r²SCAN+rVV10//rev-vdW-DF2 run on Mo(CH3)I3 + H → MoI3 + CH4 reaction with all species adsorbed on Mo(110) (remark: this method puts whole depositions too far uphill; a bond is so stretched that an adsorbate may be little more than its pieces) finished: reaction energy for separately adsorbed reactants and products = 0.42 eV
rev-vdW-DF2 run on CH3C(C)C(C)CH(ads) → CH2C(C)C(C)CH(ads) + H(ads) on the Ru(10-11) surface (remark: not checked against measurements) finished: reaction energy for separately adsorbed reactants and products = -0.25 eV
RPBE//rev-vdW-DF2 run on the reaction CH* → C* + H* on Cu(111) (remark: not checked against measurements) finished: reaction energy for separately adsorbed reactants and products = 1.34 eV
rev-vdW-DF2 run on reaction (EtCp)* → cyclo[C(CHCH3)CHCHCHCH]* + H* on Al-terminated RuAl(100) (remark: not checked against measurements) finished: reaction energy for separately adsorbed reactants and products = -0.32 eV
HSE06-D3(BJ)//r²SCAN+rVV10 run on OH-terminated amorphous SiO2 (4.1 OH nm⁻²), reaction [C4H9O3P]H* + Hf(NEtMe)4 → [C4H9O3P]Hf(NEtMe)3* + HNEtMe (Hf(NEtMe)4 = tetrakis(ethylmethylamido)hafnium) at a full inhibitor layer of butylphosphonic acid (bound by BuPO3H2 + OH* → PC4H10O3* + H2O; 3.4 per nm²), less one molecule per cell,, 1.45 nm² supercell (remark: not checked against measurements; a chelated product may be lower; one patch of a glass that a learned potential made; the slab has a lower form) finished: ΔE, separated reactants → adsorbed products = -2.61 eV, net reaction energy with reactants and products at infinite separation = -2.15 eV
RPBE//rev-vdW-DF2 run on reaction IrCp(CO)2* → Ir(cyclo[CCHCHCHCH])(CO)2* + H* on Ir(111) (remark: this method puts whole depositions too far uphill) finished: reaction energy for separately adsorbed reactants and products = -0.31 eV
ωB97M-V//r²SCAN+rVV10 run on chlorine-terminated Si(001)-2×1 surface, reaction SiH4(g) + Cl* → SiH3* + HCl(g) (exchange with a surface group; the two bonds swap partners) at a surface Ge atom next to Ge, 2.36 nm² surface cell (remark: not checked against measurements; other bonds change too) finished: net reaction energy including product desorption, from separated reactants to separated products = 0.15 eV, energy of the adsorbed products relative to the separated reactants, before desorption = 0.22 eV
optB88-vdW//r²SCAN+rVV10 run on amorphous HfO2 with 6.7 OH per nm², reaction O-H* + AsH3 → O-AsH2* + H2, 1.19 nm² cell (remark: not checked against measurements; one patch of a glass that a learned potential made) finished: ΔE, separated reactants → adsorbed products = 0.20 eV, net reaction energy with reactants and products at infinite separation = 0.30 eV, E_des of the gaseous product = 0.11 eV
rev-vdW-DF2 run on the reaction HI* → H* + I* on Al/Ni-terminated NiAl(110) precovered with 4.3 I per nm², 0.94 nm² cell (remark: not checked against measurements) finished: reaction energy for separately adsorbed reactants and products = -1.09 eV
rev-vdW-DF2 run on elementary step CH3OH* → CH3* + OH* on Rh(111) at an Cl precoverage of 6.0 nm⁻², surface cell area 1.01 nm² (remark: not checked against measurements) finished: reaction energy for separately adsorbed reactants and products = 0.31 eV
optB88-vdW//r²SCAN+rVV10 run on amorphous MoO3 with 4.1 OH per nm² (a model of molybdenum's native oxide), reaction Hf(NMe2)4 → Hf(NMe2)3* + NMe2* (Hf(NMe2)4 = tetrakis(dimethylamido)hafnium) at a full inhibitor layer of (dimethylamino)trimethylsilane (bound by SiMe3(NMe2) + H* → SiC3H9* + C2H7N; 2.7 per nm²), less one molecule per cell,, 1.46 nm² cell (remark: not checked against measurements; one patch of a glass that a learned potential made) finished: ΔE, separated reactants → adsorbed products = -1.34 eV
optB88-vdW//rev-vdW-DF2 run on reaction Ti(N(CH3)2)4* → Ti(N(CH3)2)3* + N(CH3)2* on Si-terminated C54-TiSi2(111) (remark: this method puts whole depositions too far uphill) finished: reaction energy for separately adsorbed reactants and products = -0.29 eV
rev-vdW-DF2//r²SCAN+rVV10 run on bare TiN(100), reaction [C4H7O]* + RuCp2 → C5H5* + [C4H7O]Ru(C5H5)* (RuCp2 = bis(cyclopentadienyl)ruthenium) at a full inhibitor layer of butanal (bound by butanal → C4H7O* + ½ H2; 5.6 per nm²), less one molecule per cell,, 1.78 nm² cell (remark: not checked against measurements) finished: ΔE, separated reactants → adsorbed products = 1.82 eV
r²SCAN+rVV10 run on Pt(111) with a terrace Cl coverage of 5.6 nm⁻², etch step *PtCl2 + *Cl → PtCl3(g) (the Pt is an adatom, and takes Cl from the terrace), 1.07 nm² surface cell (remark: not checked against measurements; its electronic state is in doubt; the open-shell product is less sure) finished: overall reaction energy to the desorbed products = 4.00 eV, desorption energy of the volatile product = 4.02 eV, desorption energy of the gas-phase product from its most stable adsorbed configuration found = 4.23 eV
rev-vdW-DF2 run on the reaction CHCHCH* → C2H2* + CH* on Si-terminated IrSi(011) (axes b < a < c) (remark: not checked against measurements) finished: reaction energy for separately adsorbed reactants and products = 1.19 eV
RPBE//r²SCAN+rVV10 run on Si(100)(2×1)-Cl, one Cl atop each dimer atom, etch step (*Si)2SiCl2 → the surface without it + SiCl2(g) (SiCl2 leaving; once the site has reacted with 1 HCl), 1.18 nm² surface cell (remark: not checked against measurements; includes the strain of a crowded layer) finished: reaction energy to the adsorbed products, before desorption = 1.58 eV